Computed values

DFT-r2SCAN gives Ac2AsH2Cl (#164) a d_NN(Ac–H) of 2.52 angstrom, a d_NN(H–Cl) of 3.07 angstrom and a d_NN(Ac–As) of 3.15 angstrom.

DFT-r2SCAN predicts that NaMgAsO4 (Pnma) has a DOS effective mass m_d* of the conduction band of 0.45 m₀, an effective density of states at the conduction band edge at room temperature of 7.5e+18 per cm³, an energy of the next conduction band above the lowest one of 1.24 eV, a m_h of 6.3 m₀, a valence band DOS mass of 13 m₀ and a N_V (300 K) of 1.2e+21 per cm³.

r²SCAN+rVV10 predicts that La5In2Te2 (#64) has a volume dependence of the magnetic moment, ∂ln m/∂ln V of 2.40 and a bulk modulus of 49.7 GPa.

r²SCAN+U gives Pb5MnSb2O11 (Cmcm) a 5s orbital population per Sb atom (occupied states) of 0.7, a mean energy of the filled antimony 5s states measured from the valence band edge of -8.58 eV, a 5p orbital population per Sb atom (occupied states) of 1.1, a mean energy of the filled antimony 5p states measured from the valence band edge of -5.12 eV, a 2p orbital population per O atom (occupied states) of 5.0 and a mean energy of the filled oxygen 2p states measured from the valence band edge of -3.03 eV.

r²SCAN+rVV10 predicts that TiNb2Se6 (#12) has an absolute value of eQV_zz/h at the niobium nucleus of 53.4 MHz and a highest Nb NQR frequency of 8.87 MHz.

DFT-r2SCAN gives ZrNi6Zn5 (#10) an elastic constant C46 of 22.2 GPa.

r²SCAN+rVV10 gives HfTeS (#12) a reflectance (λ = 450 nm) of 29 %, a reflectance (λ = 550 nm) of 38 %, a reflectance (λ = 633 nm) of 37 % and a reflectance (λ = 650 nm) of 36 %.

r²SCAN+rVV10 gives RbNdGeS4 (#11) a b-axis hole effective mass of 0.33 m₀, a m_h* (5° from a) of 4.4 m₀ and a hole effective mass at 5° from the normal to the ab plane of 12 m₀.

DFT-r2SCAN gives MnInZrSe3 (#63) an elastic constant C11 of 71.0 GPa, an elastic constant C12 of 14.4 GPa, an elastic constant C13 of 18.7 GPa, an elastic constant C22 of 37.1 GPa, an elastic constant C23 of 19.8 GPa and an elastic constant C33 of 110 GPa.

DFT-r2SCAN predicts that CeZn2 (#74) has a ρλ figure of merit along the worst transport axis of 20.0 ×10⁻¹⁶ Ω m².

DFT-r2SCAN gives V5Pd (#65) a Drude plasma energy ħΩ_p of 3.68 eV, a v_F,rms of 2.99 ×10⁵ m/s, a ρλ of 11.7 ×10⁻¹⁶ Ω m², a lowest plasma frequency ω_p of 2.74 eV, a Drude plasma energy (maximum over directions) of 4.10 eV and a best-axis ρλ of 9.46 ×10⁻¹⁶ Ω m².

r²SCAN+rVV10 predicts that C9H9BN6O3 (P63/m) has a shear modulus of elasticity of 5.0 GPa, a Young's modulus E of 13.7 GPa, a Poisson's ratio of 0.36, a density of 1.62 g cm⁻³, a bulk modulus of 15.2 GPa and a universal anisotropy of 27.

DFT-r2SCAN gives Pd7Ag4Au (#2) an average Bader charge of Pd of -0.06 e, an average Bader charge of Ag of 0.14 e and an average Bader charge of Au of -0.18 e.

DFT-r2SCAN gives CaPdAl3 (#62) a Ca 3d partial density of states at the Fermi level per eV per Ca atom of 0.28, a Pd 4d partial density of states at the Fermi level per eV per Pd atom of 0.12 and an Al 3p partial density of states at the Fermi level per eV per Al atom of 0.28.

DFT-r2SCAN predicts that SnNbS2 (P-6m2) has an average Bader charge of Sn of 0.53 e, an average Bader charge of Nb of 1.56 e and an average Bader charge of S of -1.05 e.

DFT-r2SCAN predicts that CoPd2Sn4 (#166) has a shear modulus of elasticity of 33.1 GPa, a Young's modulus E of 88.9 GPa, a Poisson's ratio of 0.34, a density of 8.73 g cm⁻³, a bulk modulus of 91.7 GPa and a universal anisotropy of 1.1.